First-principles data

[r²SCAN+rVV10] isolated Cu atom on substrate-free 1H-WSe2 single layer with two side-by-side through-thickness Se divacancies (remark: not checked against measurements; leaving the opening costs more): energy barrier for passing through the monolayer from the landing site = 1.21 eV
[PBEsol on r²SCAN geometries] Ir (space group Fm-3m), Y substituting for Ir at the (111) coherent twin boundary (remark: not checked against measurements; the reference site may not be converged): E_seg at the site nearest the fault plane, negative for binding = -0.118 eV, minimum segregation energy among sites near the fault, negative if attractive = -0.175 eV
[DD-RSH-CAM] ceria (CeO2), As interstitial: d_min(As–O), q = +5 = 1.70 angstrom, d_min(As–O), q = +3 = 1.89 angstrom, d_min(As–O), q = +2 = 1.89 angstrom, d_min(As–O), q = 0 = 1.80 angstrom, d_min(As–O), q = -1 = 1.79 angstrom
[r²SCAN+rVV10] InCp adsorbed on amorphous InGaZnO4 with 6.9 OH per nm², coverage 0.86 per nm², intact (remark: partly dissociated, with a bond stretched by over 18%; one small patch, and a learned potential made the glass; the surface is metastable, as it has a lower form): closest bonding distance of adsorbate In to surface O = 2.23 angstrom, closest bonding distance of adsorbate C to surface Ga = 2.22 angstrom, largest change in In–C bond distance upon adsorption = 1.261 angstrom, largest C-C bond length change upon adsorption = -0.035 angstrom
[DFT-HSE06] α-quartz SiO2 (space group P3221), P substituting for Si neighboring an O vacancy, overall spin moment 1 μB when the defect charge is +2, 0 μB when it is +1, metastable arrangement when it is +1 (remark: such energies were too low in their lab check): vertical emission energy for radiative capture of an electron by the defect in charge state +2 = 4.01 eV, vertical photoionisation energy for electron release from charge state +1 = 7.72 eV, photon energy of vertical emission on hole capture at charge +1, if radiative = 0.10 eV, vertical photoionisation energy for hole release from charge state +2 = 3.81 eV
[RPBE//rev-vdW-DF2] HF on the Ni/Si-terminated (111) surface of NiSi (remark: the same calculation in rev-vdW-DF2 missed its lab check on binding energies): harmonic Gibbs free energy of adsorption at 10 Pa and 200 °C = 0.87 eV, harmonic Gibbs free energy of adsorption at 10 Pa and 300 °C = 1.06 eV, harmonic Gibbs free energy of adsorption at 10 Pa and 400 °C = 1.24 eV
[RPBE on rescaled r²SCAN geometries] Al3Sc (space group Pm-3m), substrate-free layer, 0.43 nm thick, parallel to the (110) plane, 3 atomic layers, Al-terminated on both sides, T = 300 K, transport along [1-10] (remark: not checked against measurements; functionals differ widely on its moments): conductance per unit width in the ballistic limit = 3.37 G₀/nm, ballistic conductance per unit area = 0.596 ×10¹⁵ S/m², bulk-normalized ballistic conductance per area = 1.06, conductivity relative to bulk at the same constant relaxation time = 0.862, fraction of the ballistic conductance carried by the more conductive spin channel = 55 %
[HSE06 (relaxed in HSE06)] oxygen interstitial defect in a-In-Ga-O, In/Ga = 1/5, O_a–O_b peroxo species when q = 0, r(O_a–Ga) = 2.00, 2.02 Å, r(O_b–Ga) = 1.86 Å, r(O_b–In) = 2.52 Å (remark: a learned potential made the glass; not checked against measurements, and a related check on crystals missed; one site in one model): acceptor level (0/-) below E_c = 0.74 eV, double acceptor level (-/2-) below E_c = 1.76 eV, transition level (0/2-) above E_v = 2.01 eV, acceptor level (0/-) above E_v = 2.52 eV, double acceptor level (-/2-) above E_v = 1.50 eV
[DFT-r2SCAN] Si (space group Fd-3m), brittle cleavage parallel to the (110) crystallographic plane, interlayer spacing 1.92 Å at the cleavage plane: cohesive stress at a rigid separation of 0.15 Å = 11.8 GPa, cohesive stress at a rigid separation of 0.3 Å = 19.1 GPa, cohesive stress at a rigid separation of 0.45 Å = 23.3 GPa, cohesive stress at a rigid separation of 0.6 Å = 25.2 GPa, cohesive stress at a rigid separation of 0.72 Å = 25.6 GPa, cohesive stress at a rigid separation of 0.8 Å = 25.5 GPa
[HSE06 on r²SCAN geometries] amorphous phase of In-Ga-Zn-O with 1:1:2 cation stoichiometry, H atom (of a hydroxyl; nearest O at 0.984 and 1.81 Å; its O has Zn at 1.93 Å (which has 4 O), Zn at 2.05 Å (5 O), Zn at 2.06 Å (4 O)) at interstitial H (charge +1; as a hydroxyl; nearest metals Zn at 2.3 Å, Zn at 2.6 Å, Zn at 2.6 Å, In at 2.7 Å and In at 2.8 Å) (remark: such values missed their lab check, which had only other elements; a learned potential made the glass): electric quadrupole coupling constant C_Q of the ²H nucleus = 0.234 MHz, asymmetry η_Q of the quadrupole coupling tensor = 0.01
[ωB97X-D3(BJ)] gaseous IrO⁻, triplet, anion of: iridium monoxide: Hirshfeld charge q(Ir) = -0.59 e, Hirshfeld charge q(O) = -0.41 e, spin population (Hirshfeld) of the iridium atom = 1.51, spin population (Hirshfeld) of the oxygen atom = 0.49
[PBE0-D3(BJ)] gaseous ZrEt(OMe)3: distance from the central Zr to the ligand C atom = 2.242 angstrom, distance from the central Zr to the ligand O atom = 1.922 angstrom, IAO net atomic charge on the central zirconium atom = 1.55 e, Bader partial charge on the Zr centre = 2.51 e
[B2GP-PLYP-D3(BJ)//ωB97X-D3(BJ)] dissociative electron ionisation of an isolated PI2 molecule into PI⁺, atomic iodine and 2 outgoing electrons (remark: not checked against measurements): thermodynamic threshold (T = 0 K) = 10.58 eV
[r²SCAN on HSE06 geometries] beta-Ga2O3 (space group C2/m), Al on Ga's site next to interstitial O, charge -1, spin 1/2, on the Ga site with 6 O at a mean 2.00 Å, about C1 symmetry (remark: this charge is never the stable one): total spin population on the Al atoms = 0.00 electrons, total spin population on the Ga atoms = -0.03 electrons, total spin population on the O atoms = 1.03 electrons
[RPBE//rev-vdW-DF2] conversion of adsorbed CHCHCHCHCH and adsorbed oxygen into adsorbed CHCHCHCHC and adsorbed OH on Co(0001) (remark: not checked against measurements): ΔE_rxn (species adsorbed separately) = 0.07 eV
[DFT-r2SCAN] amorphous phase of In-Ga-Zn-O with 1:3:6 cation stoichiometry, Zn atom (bonded to 3 O; to 4 O without the defect; 2.73 Å from the defect) at interstitial H (charge -1; as H on metal; nearest metals Zn at 1.6 Å, Zn at 1.7 Å, Zn at 2.7 Å, Zn at 3.0 Å and Zn at 3.0 Å) (remark: such values missed their lab check; a learned potential made the glass; usually not the lowest form at this charge; the sign means little, as η is near 1): ⁶⁷Zn quadrupolar coupling constant C_Q = 41.5 MHz, asymmetry η_Q of the quadrupole coupling tensor = 0.95